First-principles data

Task: estimate the PBE result for Hf_Nb in NbWSi4 in C2/m (doped with 16.7% hafnium and biaxially strained by -3% in the (001) plane (tetragonal {101})).
Answer: density of states within about 0.4 eV of the Fermi energy 0.249 states/eV per atom

Task: estimate the revTPSS result for a (100)-oriented surface of zirconium oxide (ZrO2) in P42/nmc (t_film = 7.2 Å).
Answer: E_vac − E_CBM 2.24 eV
When ZrO2 (phase not stated) is measured, the electron affinity is 2.5 eV.

Task: estimate the PBEsol result for a (110)-oriented surface of Pb4TeSSe2 in P4mm (t_film = 9.2 Å).
Answer: mean nearest-neighbour (NN) spacing 2.871 Å, film thickness t from the outermost nuclear positions 6.358 Å and minimum nearest-neighbour distance 2.696 Å

Q: What does r2SCAN give for Te_Cl in rock salt cesium chloride in Fm-3m (sublattice concentration 1/16)?
A: The net spin magnetic moment per cell is 0.999 Bohr magnetons and the highest spin moment of any atom is 0.454 Bohr magnetons.